Calculated properties

crystal & space group & system & functional & remark & result \\
\hline
InSnBi & I4mm & - & DFT-PBEsol & - & density of states N(E) averaged over approximately E$_{F}$ ± 0.2 eV 0.541 states/eV per atom; mean magnitude of the group velocity on the Fermi surface 10.19 10⁵ m/s \\
Ta$_{4}$Mn & I4/m & (101) surface plane, slab thickness = 8.6 Å & DFT (r2SCAN) & - & density of states N(E) averaged over approximately E$_{F}$ ± 0.2 eV 0.896 states/eV per atom \\
NbW$_{2}$ & P$\bar{3}$m1 & (10$\bar{1}$0) surface plane, slab thickness = 3.9 Å & rev-vdW-DF2 & - & density of states N(E) averaged over approximately E$_{F}$ ± 0.2 eV 1.103 states/eV per atom \\
VIr$_{5}$ & Cmmm & (100) surface plane, slab thickness = 3.8 Å & DFT (r2SCAN) & - & density of states N(E) averaged over approximately E$_{F}$ ± 0.2 eV 1.504 states/eV per atom \\
Pd$_{3}$Au$_{4}$Cu & C2/m & (010) surface plane, slab thickness = 10.0 Å & r²SCAN+SOC & doubtful & density of states N(E) averaged over approximately E$_{F}$ ± 0.2 eV 0.406 states/eV per atom \\
LaRhGa & P4/nmm & (100) surface plane, slab thickness = 10.7 Å & WC & - & density of states N(E) averaged over approximately E$_{F}$ ± 0.2 eV 0.859 states/eV per atom \\
TaVN & P3m1 & (11$\bar{2}$0) surface plane, slab thickness = 4.5 Å & r²SCAN+SOC & - & density of states N(E) averaged over approximately E$_{F}$ ± 0.2 eV 0.552 states/eV per atom \\
MgScAu$_{2}$ & - & (110) slab, ca. 9 Å thick & DFT-PBEsol & - & density of states N(E) averaged over approximately E$_{F}$ ± 0.2 eV 0.604 states/eV per atom \\
Rh$_{4}$Ni & R$\bar{3}$m & (0001) surface plane, slab thickness = 10.7 Å & DFT (r2SCAN) & - & density of states N(E) averaged over approximately E$_{F}$ ± 0.2 eV 1.526 states/eV per atom; degree of spin polarisation around E$_{F}$ 4.15 %; maximum site-projected spin moment 0.822 Bohr magnetons \\
MnRhP & Pnma & (001) surface plane, slab thickness = 10.5 Å & hybrid DFT (HSE06) & - & density of states N(E) averaged over approximately E$_{F}$ ± 0.2 eV 0.272 states/eV per atom; degree of spin polarisation around E$_{F}$ 3.76 %; maximum site-projected spin moment 4.064 Bohr magnetons \\
Zr$_{3}$TaSe$_{8}$ & R$\bar{3}$m & freestanding sheet, 1L nanosheet & HSE06+D3(BJ) & - & density of states N(E) averaged over approximately E$_{F}$ ± 0.2 eV 0.334 states/eV per atom \\
Ta$_{2}$WB$_{2}$ & P4/mbm & - & DFT-PBEsol & - & density of states N(E) averaged over approximately E$_{F}$ ± 0.2 eV 0.225 states/eV per atom; G$_{Hill}$ 220.1 GPa; VRH-averaged elastic modulus E 533.0 GPa; C$_{11}$ 620.3 GPa; C$_{12}$ 133.6 GPa; C$_{13}$ 179.8 GPa \\